Computed values

cubic NaTaO$_3$ by GW (G0W0 from PBE) => calculated E$_g$ 3.65 eV [experiment: NaTaO3 (orthorhombic perovskite, Pnma): band gap = 4.0 eV]
Co$_5$Al (P$\bar{6}$2m), +2% equibiaxial strain in (0001) by MS-PBEl => calculated E$_g$ 0.00 eV
W (Im-3m), -1.5% uniaxial strain along [110] by HSE => calculated E$_g$ 0.00 eV [experiment: unstrained W (Im-3m): band gap = 0 eV (a metal, no gap)]
Ta$_4$CoW$_5$ (P4/mmm) by r²SCAN => calculated E$_g$ 0.00 eV
Rb$_2$AsGeH (P2$_1$/m) by HSE => calculated E$_g$ 0.93 eV
ZrNi$_2$Si$_2$ (I4/mmm), +1% equibiaxial strain in (100) by DFT-LDA => calculated E$_g$ 0.00 eV
ordered In$_{0.5}$Al$_{0.5}$As (P3m1) by GW (G0W0 from r2SCAN) => calculated E$_g$ 1.51 eV
AuNi$_2$InSn$_4$ (P$\bar{3}$m1), -1% equibiaxial strain in (11$\bar{2}$0) by HSE => calculated E$_g$ 0.00 eV